Simulation summary

Compound & Space group & System & Theory & 3rd-order/2nd-order force ratio in percent for thermal displacements with classical statistics & Four-phonon scattering as a percentage of all scattering of heat-carrying phonons & off-diagonal contribution to lattice thermal conductivity in percent \\
\hline
La2HfO5 & Pnma & at 300 K & r2SCAN & 15 & 18 & 29 \\